## triclinic C18H18CoN4O6 in P-1
r2SCAN+rVV10 results
electron density-of-states effective mass: 3.2 m₀
CB effective density of states at 300 K: 1.4e+20 cm^-3
E(next same-spin CB) − E(lowest CB): 0.42 eV
E_CBM(opposite spin) − E_CBM: 0.15 eV
hole density-of-states effective mass: 12 m₀
effective density of states at the valence band edge at 300 K: 1.1e+21 cm^-3

## triclinic Ag2AsTeS4 in P1
r2SCAN+rVV10 results
D(E_F) with spin-orbit interaction: 0.24 per eV per atom

## cubic HfNi2Zn in Fm-3m
r2SCAN meta-GGA results
average Bader charge of Hf: 1.58 e
average Bader charge of Ni: -0.78 e
average Bader charge of Zn: -0.02 e

## rhombohedral Ba2LaTaO6 in R-3
r2SCAN meta-GGA results
ab-plane hole mass: 2.7 m₀
hole effective mass along [001]: 3.9 m₀

## orthorhombic CaMgGa4 in Immm
r2SCAN meta-GGA results
ω_p: 4.55 eV
Fermi velocity v_F (rms): 7.43 ×10⁵ m/s
electrical resistivity times electron MFP: 19.1 ×10⁻¹⁶ Ω m²
lowest free-carrier plasma energy: 4.11 eV
ħω_p (max): 4.96 eV
resistivity × MFP along the best axis: 16.2 ×10⁻¹⁶ Ω m²

## triclinic K3NpZr2Te6 in P-1
r2SCAN+rVV10 results
magnetic moment per atom: 0.5 μ_B/atom

## Zr3CBi in Cmcm
r2SCAN meta-GGA results
number of electrons in occupied 4d states per Zr atom: 3.0
occupied Zr 4d band center relative to the Fermi level: -2.21 eV
number of electrons in occupied 2p states per C atom: 3.3
occupied C 2p band center relative to the Fermi level: -3.24 eV
number of electrons in occupied 6s states per Bi atom: 1.6
occupied Bi 6s band center relative to the Fermi level: -11.85 eV

## rhombohedral LaInTe2 in R-3m
r2SCAN+rVV10 results
ab-plane hole mass: 0.25 m₀
hole effective mass along [001]: 0.20 m₀

## cubic CuCo5S8 in F-43m
r2SCAN meta-GGA results
lightness (L*): 71
CIELAB red-green coordinate a*: -2
CIELAB b* (+ yellow, − blue): 1
CIELAB chroma: 2

## monoclinic TlPb2YBr8 in P2/m
r2SCAN+rVV10 results
number of electrons in occupied 6s states per Tl atom: 2.0
normalized first moment of the occupied Tl 6s projected density of states about the VBM: -3.28 eV
number of electrons in occupied 6p states per Tl atom: 0.8
number of electrons in occupied 6s states per Pb atom: 2.0
normalized first moment of the occupied Pb 6s projected density of states about the VBM: -6.83 eV
number of electrons in occupied 6p states per Pb atom: 1.3

## monoclinic Li2NpTiS4 in P2/m
r2SCAN shifted to the HSE06 gap results
index of refraction along b at a wavelength of 589 nm: 1.91
index of refraction for a-polarized light (589 nm): 1.89
refractive index along c* at a wavelength of 589 nm: 2.58

## trigonal CsNiInCl6 in P312
HSE06 hybrid DFT results
maximum absolute local magnetic moment on Ni (atomic-sphere integration): 1.70 Bohr magnetons